First-principles data

crystal	symmetry	system	method	remark	result	experimental value
Ge₉Sn	R3m, no. 160	neutral Ge vacancy defect (Vac_Ge) (site 6 of 9), 30-atom cell, Sn-rich	PBE	doubtful: it includes the strain energy of another functional's geometry	formation energy 1.93 eV	-
BaAl₄	I4/mmm, no. 139	substitutional Ge impurity at the Al site (Ge_Al) (5-fold site), under +1.5% of biaxial strain in the (001) plane, 1 in 20	LAK	doubtful: it includes the strain energy of another functional's geometry	substitution energy 0.03 eV	-
cubic cadmium sulphide	F-43m, no. 216	(110) facet, 4.2 Å film	HSE06@PBE	-	calculated band gap 2.96 eV	bulk CdS (sphalerite, F-43m): band gap 2.4 eV
CuGaW2O8	P2	neutral W vacancy (6-fold site), 24-atom cell	PBEsol0	doubtful	calculated widest gap near the Fermi level 1.894 eV	-
Au	Fm-3m	(110) surface, 17.2 Å film	LDA	-	mean distance to the nearest neighbour 2.812 Å; distance between the film's outermost nuclei 15.56 Å; shortest distance between two atoms 2.772 Å	-
Mg₄ZnO₅	R-3m, no. 166	neutral O vacancy defect (Vac_O) (site 3 of 3), 40-atom cell, from the pure elements	PBEsol	-	formation energy 6.88 eV	-
Ta₅As₄	I4/m, no. 87	(110) facet, 13.8 Å film	r2SCAN	-	work function 4.00 eV	-
Ga₂TeSe	P6₃mc, no. 186	2D sheet, 3 layers	r2SCAN+D3(BJ)	doubtful	ionization energy 4.65 eV	-
HgZnSTe	R3m, no. 160	substitutional Al impurity at the Hg site (Al_Hg), 1 in 7	r2SCAN	-	calculated widest gap near the Fermi level 0.265 eV	-
SnGe₃Se₂Te₂	Cm, no. 8	-	PBEsol	-	lattice constant a 13.58 Å; lattice constant b 4.123 Å; lattice constant c 7.309 Å; density 6.187 g/cm³; mean distance to the nearest neighbour 2.735 Å; β of the conventional cell 100.5 °	-
CuInO₂ (copper indium oxide)	P3m1, no. 156	(11-20) facet, 7.0 Å film	PBEsol	-	electron affinity 4.66 eV	-
MoMn	Cmmm, no. 65	(010) facet, 6.4 Å film	PBE	doubtful	work function 4.25 eV	-
L12 AuPd₃	-	(111) facet, 11.3 Å film	PBEsol	-	surface energy 1.55 J/m²	-
Mg₃La₃Tl₂Ga	P-6, no. 174	-	PBE	-	bulk modulus 47 GPa	-
LuRu2Si2	I4/mmm	In substituting for Si, 1 in 10	optB88-vdW	-	density of states within about 0.4 eV of the Fermi level 0.507 states/eV per atom	-
HfZrO₄ (HZO)	Pc, no. 7	neutral Zr antisite on the Hf site (Zr_Hf), 24-atom cell	PBEsol	-	mean outward shift of the defect site's first shell of neighbours 0.009 Å; largest shift of a host atom 0.013 Å	-
Ni (nickel)	-	(111) thin film, about 12 Å thick	PBE	-	lattice constant a 2.487 Å; mean distance to the nearest neighbour 2.471 Å; height between the outermost atoms 10.09 Å	-
Ba₂ZnBiSb	Ima2, no. 46	-	LDA (VWN)	doubtful: it includes the strain energy of another functional's geometry	energy of mixing from Ba2ZnBi2 and Ba2ZnSb2 in the Ibam structure 1.853 meV/atom	-
Sn₂GeSiO₈	Cmm2, no. 35	substitutional Bi impurity at the Sn site (Bi_Sn) (site 2 of 2), 1 in 4	PBE+D3(BJ)	doubtful	net spin moment of the cell 0.250 μB; largest spin moment on one atom 0.032 μB	-
delafossite CuYO₂	R-3m, no. 166	(11-20) facet, 7.0 Å film	SevenNet-0 (machine-learned potential)	-	surface energy 0.88 J/m²	-
Hf₃S₅Se	P3m1, no. 156	substitutional As impurity at the S site (As_S) (site 1 of 5), 1 in 20	r2SCAN+D3(BJ)	-	substitution energy 2.96 eV	-
B2 ruthenium aluminide	-	(110) facet, 8.4 Å film	PBE	-	work function 4.66 eV	-
ScNbS₄	P2/m, no. 10	-	optB88-vdW	-	formation energy -1.61 eV per atom	-
AlB5N6	Cm	sheet, 2 layers	rev-vdW-DF2	-	calculated smallest direct gap 2.667 eV	-